Rb2NiH4 [I4/mmm], (100)-oriented surface, 5.9 Å thin film / r2SCAN / EA: 1.22 eV
Ac2SiBr2 [P-3m1], sheet, 1 layer / rev-vdW-DF2 / EA: 4.32 eV
Na3Sr3Sb2Bi, (10-10) film, about 14 Å thick (on the ordered crystal's own axes), with Ca for the outermost Sr / r2SCAN / EA: 2.37 eV
ordered GeSe0.5Te0.5 [R3m], (11-20)-oriented surface, 6.1 Å thin film / r2SCAN / EA: 4.30 eV
BaTiS4 [C2/c], (110)-oriented surface, 12.7 Å thin film / MGGAC / EA: 3.48 eV
SnSe5 [C2/m], sheet, number of layers: 4 / HSE06+D3 / EA: 5.12 eV
theta-aluminium oxide, (100)-oriented surface, 11.5 Å thin film / r2SCAN / EA: 1.94 eV; vs measured: Al2O3 (phase not stated): electron affinity = 1.92 eV
Mg2ZnO3 [Ama2], (010)-oriented surface, 11.9 Å thin film / MS1 / EA: 3.10 eV
SnSi6C [Cm], (010)-oriented surface, 5.5 Å thin film / HSE06 / EA: 4.74 eV
AmCl3 [P63/m], (0001) surface, 6.2 Å film / r2SCAN / EA: 6.21 eV
TlInF3 [C2/m], (110)-oriented surface, 16.7 Å thin film / vdW-DF-cx / EA: 3.47 eV
Sr4BiTe2Br [I4/mmm], (100)-oriented surface, 6.6 Å thin film / r2SCAN / EA: 2.23 eV
ordered CdS0.5Se0.5 [I-42d], (110)-oriented surface, 6.3 Å thin film / r2SCAN / EA: 3.97 eV
ordered In0.5Al1.5NAs [P3m1], (11-20)-oriented surface, 7.3 Å thin film / HSE12s (remark: doubtful: this k-mesh is coarse for a metal) / EA: 4.14 eV
Ti2RuNiSb2 [I-42d], (110) surface, 4.2 Å film / HISS / EA: 3.58 eV
CdHg2Te3 [Cc], (010)-oriented surface, 6.9 Å thin film / N12 / EA: 3.74 eV
CoRhF6 [R-3], (11-20)-oriented surface, 7.4 Å thin film / r2SCAN / EA: 7.56 eV
Pb5SnTe6 [C2/m], (010)-oriented surface, 13.6 Å thin film / HSE06 / EA: 3.67 eV
HPbOI [C2/m], sheet, number of layers: 3 / BEEF-vdW / EA: 3.74 eV
Ga2S3 [Cm], (010) surface, 7.3 Å film / HSE06 (remark: doubtful: the cells may differ in a second way, such as a distortion that only some of them made, so their differences needn't come from the stated change) / EA: 3.52 eV
LiBeAs [P63mc], (11-20) surface, 3.8 Å film / r2SCAN / EA: 2.56 eV
GaAlSe3, neutral Al-on-Ga antisite in a sheet, supercell of 30 atoms / PBEsol (remark: doubtful) / EA: 4.47 eV
ZrTiGe2O8 [Cmm2], (100) surface, 9.6 Å film / r2SCAN / EA: 6.09 eV
CsTlZn2Sb2 [P-3m1], (11-20) surface, 6.8 Å film / PBEsol / EA: 3.20 eV